Simulation summary

When the reaction [C3H2N2]H* + Ru(EtCp)2 → [C3H2N2]Ru(EtCp)* + EtCpH (Ru(EtCp)2 = bis(ethylcyclopentadienyl)ruthenium) at a full inhibitor layer of imidazole (bound by imidazole → C3H3N2* + ½ H2; 6.1 per nm²) on Cu (111), bare (A = 1.48 nm², P = 10 Pa) is calculated with transition-state theory on rev-vdW-DF2//r2SCAN+rVV10 (remark: not checked against measurements; from a constrained structure, not a true saddle; with estimated vibrations), the base-10 logarithm of the unimolecular rate constant from the adsorbed state in s⁻¹ at 250 °C is -33.3. We ran transition-state theory on r2SCAN+rVV10 on (1,3-cyclohexadiene)(methylcyclopentadienyl)iridium adsorbed on a-SiO$_{2}$ with a surface OH coverage of 4.1 per nm² (A = 1.45 nm², P = 10 Pa) (remark: not checked against measurements; one patch of a glass that a learned potential made; the slab has a lower form) and found that its common logarithm of the fraction of sites occupied by the intact molecule at equilibrium at 250 °C, disregarding reactions is -4.1. When the reaction Hf(NO3)4 → HfN4O12* (with its ring open) at a full inhibitor layer of acetic acid (bound by AcOH → C2H3O2* + ½ H2; 7.4 per nm²) on W (110), bare (simulation cell cross-section 1.48 nm²) is calculated with rev-vdW-DF2//r2SCAN+rVV10 (remark: not checked against measurements; its electronic state is in doubt; other bonds change too; the inhibitors move aside, over an unknown barrier; the top may be a constrained point on the way into the layer), the apparent activation energy relative to the separated reactants is 1.03 eV. We ran r2SCAN+rVV10 on the reaction Mo(CO)6 → Mo(CO)5* + CO* at a full inhibitor layer of ethanol (bound by EtOH → C2H5O* + ½ H2; 6.7 per nm²), less one molecule per cell, on pristine TiN(100) (simulation cell cross-section 1.78 nm²) (remark: not checked against measurements; a product has no bond to the surface, and might desorb) and found that its ΔE, separated reactants → adsorbed products is 0.51 eV. When the reaction HfCl4 → HfCl3* + Cl* at a full inhibitor layer of pivalic acid (bound by tBuCOOH + OH* → C5H9O2* + H2O; 3.3 per nm²), less one molecule per cell, on a-HfO$_{2}$ with a surface OH coverage of 6.7 per nm² (simulation cell cross-section 1.19 nm²) is calculated with r2SCAN+rVV10 (remark: not checked against measurements; in the adsorbed product the ligand only bridges to the surface; one patch of a glass that a learned potential made), the ΔE, separated reactants → adsorbed products is -2.03 eV. When the reaction [C2H3O2]* + Ru(acac)2(CO)2 → [C2H3O2]Ru(acac)2(CO)* + CO (Ru(acac)2(CO)2 = bis(acetylacetonato)dicarbonylruthenium) at a full inhibitor layer of acetic acid (bound by AcOH → C2H3O2* + ½ H2; 7.6 per nm²) on Ru (0001), bare (A = 1.57 nm², P = 10 Pa) is calculated with transition-state theory on r2SCAN+rVV10 (remark: not checked against measurements; with estimated vibrations), the E$_{A}$ (Arrhenius) for volatile product desorption at 250 °C is 0.39 eV, the log10 of the frequency factor for desorption of the gaseous product in s⁻¹ at 250 °C is 15.4 and the 250 °C desorption rate constant of the gaseous product, as log10(k/s⁻¹) is 11.7. We ran transition-state theory on optB88-vdW//r2SCAN+rVV10 on the reaction Si(OH)(OtBu)3 → Si(OtBu)3* + OH* (Si(OH)(OtBu)3 = tris(tert-butoxy)(hydroxy)silane) at a full inhibitor layer of (dimethylamino)trimethylsilane (bound by SiMe3(NMe2) → SiC5H14N* + ½ H2; 2.0 per nm²), less one molecule per cell, on bare Mo(110) (1.54 nm² cell, gas at 10 Pa) (remark: not checked against measurements; from a constrained structure, not a true saddle; with estimated vibrations) and found that its Arrhenius activation energy at 250 °C, relative to the adsorbed state is 1.16 eV, its base-10 logarithm of the unimolecular rate constant from the adsorbed state in s⁻¹ at 250 °C is 1.9, its decadic logarithm of the reverse reaction rate constant, k in s⁻¹, at 250 °C is 3.4 and its log10 of the site-normalized forward reaction rate in s⁻¹ at 250 °C, treating the reaction as irreversible is 0.2.